- potassium hexafluorotantalate (space group P4_2/mcm): HSE06@PBE calculated bandgap energy 8.96 eV
- B1 cesium bromide: WC calculated bandgap energy 4.42 eV; vs expt.: CsBr (Pm-3m): band gap 7.18 eV
- calcium fluoride (space group P4_2/mnm): PBE+D3(BJ) calculated bandgap energy 6.74 eV; vs expt.: CaF2 (Fm-3m): band gap 12.0 eV (298 K)
- silver(I) carbonate (space group C2/m), external pressure of 5 GPa: HSE06@PBE calculated bandgap energy 1.83 eV; vs expt.: Ag2CO3 (monoclinic, P21/m) at ambient pressure: band gap 2.5 eV
- Mg7Ta (space group Fm-3m), +3% uniaxial strain along [001], other dimensions held: PBE calculated bandgap energy 0.00 eV
- ZrSnSe4 (space group Imma), ε_biax = +1% in the (100) plane: PBE calculated bandgap energy 0.00 eV
- beta-Ge3N4 (space group P63/m): HSEsol calculated bandgap energy 3.46 eV
- Ga2Al2N3As (space group P3m1), +3.6% shear, axes [0001] and [1-100]: WC calculated bandgap energy 0.00 eV